Q: What does HSE06 hybrid DFT give for SrLa2SnO6 (space group R3, rhombohedral) (R3-ordered, unlike-pair fraction 40%) (remark: doubtful: a label or description may not fit the structure that was computed)?
A: The configurational energy relative to the ordered R3 structure containing 71% unlike pairs is 12.13 meV atom⁻¹.

Task: estimate the DFT-LDA result for LiBi2NbO6 (space group R3) (R3 order with 67% unlike pairs) (remark: doubtful: it includes the strain energy of another functional's geometry).
Answer: configurational energy relative to the ordered R3 structure containing 71% unlike pairs 59.55 meV atom⁻¹